Computed values

LaYSi2 (Amm2)
functional: BLYP
calculated band gap: 0.00 eV

SnGeO4 (I41md)
functional: LDA
cell volume per atom: 10.4 Å3/atom

Mn4Cs2Se3S (Amm2)
functional: SevenNet-l3i5 (machine-learned potential)
remark: not the ground state; doubtful: it relaxed to a cell whose proportions differ from the given one's by over 8%
cell volume per atom: 24.7 Å3/atom

cadmium telluride, sheared by +2.25% between the [001] and [110] axes
functional: PBEsol
calculated min. direct gap: 0.591 eV
experimental value: unstrained CdTe (F-43m): band gap 1.5 eV (bulk)

Bi2SbAsSe2Te4 (Pm)
functional: rVV10
remark: doubtful: the gap is so narrow that the bands may be inverted
CBM effective mass: 0.22 m_e

MgCdHgTe3 (Cm)
functional: r2SCAN
unit-cell parameter a: 15.30 Å
b lattice parameter: 4.633 Å
unit-cell edge length c: 6.513 Å
mass density: 5.724 g/cm³
mean nearest-neighbor separation: 2.810 Å
cell angle beta (conventional cell): 115.2 °

MgCdZn2Te4 (R3m)
functional: PET-MAD-S 1.6 (machine-learned potential)
lowest zone-center optical phonon frequency (negative if imaginary): 26.45 cm⁻¹
direction-averaged lattice contribution to the thermal conductivity at 300 K: 6.359 W m-1 K-1
phonon thermal conductivity perpendicular to the c-axis at 300 K: 7.522 W m-1 K-1
c-axis κ_lat at 300 K: 4.033 W m-1 K-1
isotropic average of the lattice thermal conductivity tensor at 300 K in the absence of isotopic disorder: 6.562 W m-1 K-1

BiGa2AgTe2 (I-4m2)
functional: r2SCAN
lowest zone-center optical phonon frequency (negative if imaginary): 30.99 cm⁻¹

Fe2Pb2OS2F2 (I4/mmm)
functional: HSE06
remark: doubtful
calculated band gap: 1.61 eV

TaIr2 (Cmcm)
functional: PBEsol
bulk modulus K: 314 GPa

ScYP2 (P4/mmm)
functional: r2SCAN
GH: 66.08 GPa
Young's modulus (Voigt–Reuss–Hill average): 160.7 GPa
highest phonon frequency at q = 0 for the cell used in the calculation: 330.4 cm⁻¹
excess enthalpy over a mechanical mixture of Fm-3m ScP and Fm-3m YP: 51.95 meV/atom
isotropic Poisson ratio (VRH): 0.216
longitudinal sound speed in the polycrystalline material: 6.863 km/s

In2ScYN4 (P2/m)
functional: PBEsol
formation energy per atom: -0.90 eV atom⁻¹

Tl3La3S3TeSe2 (Cm)
functional: HSE06
mean Se–neighbor distance (6 nearest neighbors): 3.166 Å
mean Te–neighbor distance (6 nearest neighbors): 3.285 Å

LaLiNI (R3m)
functional: PBEsol+D3(BJ)
remark: doubtful: it includes the strain energy of another functional's geometry
formation energy per atom: -1.40 eV atom⁻¹

YLaCd (Cmcm)
functional: PET-MAD-S 1.6 (machine-learned potential)
bulk modulus K: 37 GPa

Sb2SeSTe (Cc)
functional: PBEsol
polycrystalline shear wave velocity: 1.369 km/s
Debye temperature from elastic constants: 147.1 K